C1 P2 Sc4 (010) (Pbam), 15.5 Å thick layer by r2SCAN+D3(BJ) -> work function 2.8 eV
Co3 Cu3 S8 (R-3m), Fe atom occupying a Cu lattice site (6-fold site), 1 out of 6 by LDA -> density of states within about 0.4 eV of the Fermi level 0.611 states/eV per atom, spin polarisation near the Fermi level -9.93 %, net spin moment of the cell 1.192 μB, largest spin moment on one atom 0.884 μB
Ga1 In7 Se6 Te2 (P3m1), neutral In vacancy (site 6 of 7), 48-site supercell by LDA (remark: doubtful) -> net spin moment of the cell 0.060 μB, largest spin moment on one atom 0.006 μB
Mo2 S5 Se3 W2 (Cm), Sb atom occupying a S lattice site (site 5 of 5), Sb doping level: 10% by DD-RSH-CAM (remark: doubtful: a hybrid seldom loses a moment, so this one has probably kept a false state from its start) -> calculated widest gap near the Fermi level 1.056 eV, calculated gap between filled and empty levels 0.000 eV, net spin moment of the cell 0.000 μB, largest spin moment on one atom 0.002 μB
Mg3La2Zn3 (R3m) by r2SCAN -> density of states within about 0.2 eV of the Fermi level 0.436 states/eV per atom
Al2 In1 P1 Sb2 (Imm2) by vdW-DF-cx -> hole mass (harmonic mean over directions) 0.159 m_e
C1 La1 Sc1 (010) (Pmmn), 13.7 Å thick layer by vdW-DF3-opt1 -> density of states within about 0.2 eV of the Fermi level 1.014 states/eV per atom
hcp Ni (P6₃/mmc), Au at a substitutional site, 1 out of 36 by r2SCAN -> lattice constant a 2.458 Å, lattice constant c 4.109 Å, mean distance from the doped site to its 12 nearest neighbours 2.546 Å, change in volume per atom 2.097 %
Zr6Mn7 (R-3m), (10-11) surface, 8.4 Å film by PBEsol (remark: doubtful: the cells may be in different spin or electronic states, so their differences needn't come from the stated change) -> magnetic moment 0.3 μB/atom
Cd1 O1 (I4/m) by vdW-DF3-opt2 (remark: doubtful: the gap is so narrow that the bands may be crossed or inverted) -> calculated band gap 0.1 eV [experimental value: Cd1 O1 (Fm-3m): optical gap 2.3 eV]
Hf5Te8 (C2/m) by r2SCAN -> volume 29 Å³/atom
Hf1 Sc1 Zn2, film with its surfaces parallel to the (110) planes, thickness t ≈ 9 Å by PBEsol -> lattice constant a 4.632 Å, lattice constant b 6.551 Å, mean distance to the nearest neighbour 2.789 Å, height between the outermost atoms 7.034 Å
Ag3 Pt1 (010) (C2/m), 4.2 Å thick layer by HSE06 -> work function 4.2 eV
Cu1 Hf1 Mg1 Ni1 (110) (F-43m), 4.4 Å thick layer by r2SCAN -> work function 3.8 eV
Se10 Sn4 V1 (C2/m), 2D sheet, 2 ML by r2SCAN+D3(BJ) (remark: doubtful: the cells may differ in a second way, such as a distortion that only some of them made, so their differences needn't come from the stated change) -> largest spin moment on one atom 1.314 μB
RbNaMgO2 (C2/c) by PBEsol -> lowest optical phonon at the zone centre (negative if imaginary) 53.68 cm⁻¹
In1 N3 Sc2 (P4/mmm), neutral N vacancy (next to 4 In and 2 Sc), 48-site supercell by r2SCAN -> calculated gap between filled and empty levels 0.000 eV
Cu1 Ti3 (110) (P4/mmm), 8.1 Å thick layer by SOGGA -> density of states within about 0.2 eV of the Fermi level 1.491 states/eV per atom
Al2 In1 Se3 (C2/m) by r2SCAN+D3(BJ) -> electron effective mass 0.36 m_e
Al1 Ga1 S1 Se2 (010) (Cc), 23.0 Å thick layer by r2SCAN -> surface energy 0.4 J/m2
Al2 Ni1 (100) (I4/mmm), 6.0 Å thick layer by r2SCAN -> surface energy 1.6 J/m2
Ag1 Au1 Cu1 In1 (P3m1) by SOGGA (remark: doubtful) -> mean Fermi velocity 8.552 10⁵ m/s
GaAl6P4As3 (R3m), neutral As vacancy (site 1 of 3), 42-atom cell, from the pure elements by PET-OMat-S (machine-learned potential) -> formation energy 3.4 eV
PuIn (P4/mmm), (110) surface, 11.0 Å film by LDA -> density of states within about 0.2 eV of the Fermi level 3.330 states/eV per atom, spin polarisation near the Fermi level 81.77 %, largest spin moment on one atom 5.212 μB